Simulation summary

## ordered Cs0.2K0.4Rb0.4F (C2/m), ε_[001] = -2%, uniaxial
r²SCAN results
E_strained − E_unstrained: 0.704 meV atom⁻¹
uniaxial stress (tension positive): -0.503 GPa

## YFe2GeSi (I4mm), +0.75% equibiaxial strain in (001)
HSE06 results
remark: doubtful
E_strained − E_unstrained: 1.478 meV atom⁻¹
direction-averaged in-plane stress σ_ip (positive for tension): 1.598 GPa

## cadmoselite (CdSe), under biaxial strain of +1% in the (10-10) plane, other dimensions fixed
PET-OMat-S (machine-learned potential) results
E_strained − E_unstrained: 1.859 meV atom⁻¹
direction-averaged in-plane stress σ_ip (positive for tension): 0.960 GPa

## γ-GaSe (R3m), +3% [11-20]/[1-100] shear strain
PET-OMAD-S+D3(BJ) (machine-learned potential) results
E_strained − E_unstrained: 2.249 meV atom⁻¹
tangential stress: 1.067 GPa

## InSn (P4/mmm), ε_[100] = -1%, uniaxial
optPBE-vdW results
remark: doubtful: the k-mesh, or the interpolation on it, may be too coarse
E_strained − E_unstrained: 0.552 meV atom⁻¹
uniaxial stress (tension positive): -0.673 GPa

## ordered In0.2Al0.8As0.2Sb0.8 (R3m), ε_[11-20] = -1.5%, uniaxial
CHGNet 0.3.0 (machine-learned potential) results
E_strained − E_unstrained: 0.298 meV atom⁻¹
uniaxial stress (tension positive): -0.179 GPa

## Ba2BiSbO6 (C2/m), +3% uniaxial strain along [100]
GGA-PBEsol results
E_strained − E_unstrained: 6.653 meV atom⁻¹
uniaxial stress (tension positive): 4.509 GPa

## In2AlGaP3As (Cm), +1% biaxial strain in the (010) plane
MACE-MPA-0+D3(BJ) (machine-learned potential) results
E_strained − E_unstrained: 2.183 meV atom⁻¹
direction-averaged in-plane stress σ_ip (positive for tension): 1.466 GPa

## ilmenite-type MnNiO3 (R-3), -1% biaxial strain in the (0001) plane
PET-OMat-S (machine-learned potential) results
E_strained − E_unstrained: 2.119 meV atom⁻¹
direction-averaged in-plane stress σ_ip (positive for tension): -3.502 GPa

## GaSb (R-3m), -1% uniaxial strain along [0001]
r²SCAN results
E_strained − E_unstrained: 0.923 meV atom⁻¹
uniaxial stress (tension positive): -1.022 GPa

## TlSbTeO6 (P312), +2% biaxial strain in the (0001) plane, other dimensions held
GGA-PBEsol results
E_strained − E_unstrained: 10.16 meV atom⁻¹
direction-averaged in-plane stress σ_ip (positive for tension): 4.720 GPa

## ordered In0.2Sc0.2Al0.6N (R3m), ε_[0001] = +2.4%, uniaxial
LDA results
E_strained − E_unstrained: 6.977 meV atom⁻¹
uniaxial stress (tension positive): 7.871 GPa

## MgGaAlSeSTe2 (P1), +1% equibiaxial strain in (010)
MACE-MPA-0 (machine-learned potential) results
E_strained − E_unstrained: 1.141 meV atom⁻¹
direction-averaged in-plane stress σ_ip (positive for tension): 0.626 GPa

## Hg2Zn2Se3Te (Cm), -1.2% biaxial strain in the (001) plane
Stillinger-Weber (force field) results
E_strained − E_unstrained: 2.138 meV atom⁻¹
direction-averaged in-plane stress σ_ip (positive for tension): -1.081 GPa

## MgCd2Te3 (Cmc21), ε_[001] = -0.75%, uniaxial
r2SCAN+D3(BJ) results
E_strained − E_unstrained: 0.319 meV atom⁻¹
uniaxial stress (tension positive): -0.396 GPa

## B1 PbSe, [111] axis strained by -3.6%, remaining dimensions unchanged
rSCAN results
E_strained − E_unstrained: 9.370 meV atom⁻¹
uniaxial stress (tension positive): -2.849 GPa